Simulation summary

DFT (r2SCAN) predicts that a silver-on-copper substitution (AgCu) in tetragonal Ca₂AuCu in P4/mmm (1 out of 8) has a substitution energy E_sub of -0.57 eV. r2SCAN+SOC predicts that a cadmium-on-titanium substitution (CdTi) in monoclinic TiAl₂ in C2/m (1 out of 18) (remark: doubtful: it includes the strain energy of another functional's geometry) has a substitution energy E_sub of 2.46 eV. DFT (PBEsol) gives Au substituting for Ag (next to 12 Ag) in ZrAg5 in C2/m (1 in 30) a substitution energy E_sub of -0.11 eV. DFT (r2SCAN) predicts that Cd substituting for Zn in La13Zn2 in P-1 (1 in 4) has a substitution energy E_sub of -0.13 eV. DFT (PBEsol) gives a calcium-on-strontium substitution (CaSr) in cubic BaSrAl₄ in F4̄3m (1 out of 4) a substitution energy E_sub of -0.02 eV. DFT (PBEsol) gives Se substituting for P (site 1 of 2) in Ga3PAsSb in P3m1 (1 in 8) (remark: doubtful) a substitution energy E_sub of 0.04 eV. DFT (PBEsol) predicts that In substituting for Au (next to 10 Ag and 2 Au) in Au3Ag7 in P-1 (1 in 9) (remark: doubtful) has a substitution energy E_sub of -0.13 eV. DFT (r2SCAN) gives a cadmium-on-zinc substitution (CdZn) (site 1 of 3) in monoclinic Hg₂Zn₃Se₅ in Cm (1 out of 9) a substitution energy E_sub of 0.09 eV.